First-principles data

When thallium cerium sulfide (TlCe$_2$S$_6$) in Immm is calculated with r2SCAN+rVV10, the calculated band gap E$_g$ of the nonmetallic spin channel is 1.45 eV.
When barium iron zirconium oxide (Ba$_3$Fe$_2$ZrO$_9$) in P-3m1 is calculated with r2SCAN+U, the calculated band gap E$_g$ of the nonmetallic spin channel is 1.74 eV.
When Mn7V(PO4)12 in P1 is calculated with r2SCAN+U, the calculated band gap E$_g$ of the nonmetallic spin channel is 2.09 eV.
We ran r2SCAN+U on bismuth chromium titanium oxide (BiCr$_2$TiO$_8$) in Cmmm and found that its calculated band gap E$_g$ of the nonmetallic spin channel is 1.23 eV.
When rhenium bromide (ReBr$_5$) in P-1 is calculated with r2SCAN+rVV10, the calculated band gap E$_g$ of the nonmetallic spin channel is 1.58 eV.
When Ni3O4 in C2/m is calculated with r2SCAN+U, the calculated band gap E$_g$ of the nonmetallic spin channel is 1.71 eV.
We ran DFT (r2SCAN) on rubidium potassium fluoride (Rb$_4$KF$_6$) in R-3c and found that its calculated band gap E$_g$ of the nonmetallic spin channel is 7.20 eV.
When Rb6HgF12 in R-3 is calculated with DFT (r2SCAN), the calculated band gap E$_g$ of the nonmetallic spin channel is 0.95 eV.
We ran r2SCAN+rVV10 on uranium vanadium selenide (U$_2$VSe$_6$) in C2/m and found that its calculated band gap E$_g$ of the nonmetallic spin channel is 1.63 eV.
When Li$_3$CmBi$_2$ in P-3m1 is calculated with DFT (r2SCAN), the calculated band gap E$_g$ of the nonmetallic spin channel is 1.08 eV.
When lithium scandium bromide (LiSc$_3$Br$_8$) in R-3m is calculated with r2SCAN+rVV10, the calculated band gap E$_g$ of the nonmetallic spin channel is 3.88 eV.
We ran r2SCAN+rVV10 on Cl2 F8 Li1 in C2/c and found that its calculated band gap E$_g$ of the nonmetallic spin channel is 4.33 eV.